* ferroelectric LiNbO3 (space group R3c), P substituting for O, 1 in 24: HSE06 hybrid DFT calculated gap between filled and empty levels 1.702 eV, net spin moment of the cell 1 μB, largest spin moment on one atom 0.442 μB
* ScCu2InO4 (space group R-3m), neutral O interstitial, 32-atom cell: LAK calculated gap between filled and empty levels 0.020 eV
* Cd4SSe2Te (space group Amm2): DFT-LDA calculated gap between filled and empty levels 0.036 eV
* KLaGeS4 (space group P21, monoclinic), Ge_S⁰ center (site 4 of 4), 28-atom cell: HSE06 hybrid DFT calculated gap between filled and empty levels 1.550 eV
* orthorhombic barium titanate, Ni_Ti center, 1 in 8: r2SCAN0 calculated gap between filled and empty levels 2.961 eV
* In4AlP4Sb (space group Cm): HSE06 hybrid DFT calculated gap between filled and empty levels 0.050 eV
* SrCaAuN (space group P21/m, monoclinic), Ba_Ca center, 1 in 8: DFT (PBEsol) calculated gap between filled and empty levels 0.000 eV
* bismuth orthosilicate (space group I-43d, cubic), Li_Bi center, 1 in 8: HISS calculated gap between filled and empty levels 2.942 eV